orthorhombic WSeTe in Imm2, no. 44, two-dimensional (2D) nanosheet, 2 ML by r2SCAN+rVV10 → ionization potential 4.9 eV
stibnite Sb2S3 in Pnma, sheet, 2 layers by DFT (LDA) → ionization potential 5.5 eV
BiSbTe3, sheet by DFT (PBEsol) → ionization potential 5.3 eV
α-CsHF2 in I4/mcm, (100) surface, 15.3 Å film by DFT (PBEsol) → ionization potential 7.5 eV
hexagonal ZnLa2P2Te (11-20) in P-6m2, no. 187, 6.9 Å thick by RPBE → ionization potential 3.7 eV
wurtzite MgTe (10-10), 7.9 Å thick by DFT (r2SCAN) → ionization potential 6.1 eV
BiSb3Se4Te2, sheet by DFT (r2SCAN) → ionization potential 5.8 eV
rhombohedral ordered In0.5Ga0.5Se in R3m, no. 160, two-dimensional (2D) nanosheet, 2 ML by HSE06@PBE (remark: doubtful) → ionization potential 6.1 eV
InGaS2 in P63mc, sheet, 3 layers by DFT (LDA) (remark: doubtful) → ionization potential 6.5 eV
rhombohedral MgScGaO4 (11-20) in R3m, no. 160, 8.3 Å thick by DFT (PBE) → ionization potential 5.8 eV
rhombohedral In2PBi (11-20) in R3m, no. 160, 6.6 Å thick by DFT (PBEsol) → ionization potential 4.6 eV
SnO, sheet by HSE06+D3(BJ) → ionization potential 6.1 eV
GeTiO3 in R-3, sheet, 1 layer by DFT (LDA) → ionization potential 5.8 eV
HfGeO4 in Cmmm, (010) surface, 6.7 Å film by DFT (PBEsol) → ionization potential 7.6 eV
In2PSb in P3m1, (11-20) surface, 17.8 Å film by DFT (PBE) → ionization potential 4.5 eV
orthorhombic ordered Sn0.5Ge0.5N (010) in Ima2, no. 46, 3.9 Å thick by hybrid DFT (HSE06) → ionization potential 5.4 eV
α-cristobalite SiO2 (100), 10.2 Å thick by DFT (LDA) → ionization potential 7.4 eV [lab value: SiO2 (amorphous): ionisation energy = 9.4 eV]
Ga2AlN3 in Imm2, (010) surface, 19.1 Å film by HSE06@PBE → ionization potential 6.8 eV
trigonal GaAlPSb (11-20) in P3m1, no. 156, 4.1 Å thick by DFT (r2SCAN) → ionization potential 5.7 eV
monoclinic NaSbO2 (001) in C2/c, no. 15, 10.9 Å thick by vdW-DF-cx → ionization potential 4.7 eV
GaInAsBi in R3m, (11-20) surface, 4.5 Å film by WC → ionization potential 4.8 eV
Ga2AlPSb2 in P3m1, (11-20) surface, 6.3 Å film by DFT (PBEsol) → ionization potential 5.0 eV
wurtzite AlP (10-10), 10.0 Å thick by HSE06@PBE → ionization potential 6.2 eV
orthorhombic Si2N2O (110) in Cmc21, no. 36, 18.7 Å thick by HSE06@PBE → ionization potential 7.7 eV
BiSb3S3Te3, neutral vacancy on the S sublattice (V_S) (next to 1 Bi and 2 Sb) in a sheet, 20-atom supercell by DFT (PBE) (remark: doubtful) → ionization potential 4.3 eV
trigonal Mg2H2O3 in P-3m1, no. 164, two-dimensional (2D) nanosheet, 2 ML by rev-vdW-DF2 → ionization potential 4.0 eV
MgS, slab model of the (001) surface, ≈10-Å-thick layer by HSE06@PBE → ionization potential 6.3 eV
rock-salt LiF (001), 4.0 Å thick by PBE+D3(BJ) → ionization potential 7.6 eV [lab value: LiF (Fm-3m): ionisation energy = 12 eV (photoemission threshold, Eg + Ea)]
tetragonal Sr2MgWO6 (100) in I4/m, no. 87, 8.4 Å thick by DFT (PBE) → ionization potential 5.3 eV
4H-SiC (10-10) in P63mc, no. 186, 10.7 Å film with H-terminated surfaces by DFT (PBEsol) → ionization potential 5.0 eV
Bi2Sb4Se6Te3, two-dimensional (2D) nanosheet by DFT (PBEsol) → ionization potential 5.4 eV
zinc-blende InP (110), 8.4 Å thick by HSE06@PBE → ionization potential 5.6 eV [lab value: ionisation energy = 5.69 eV ((110) face, photothreshold)]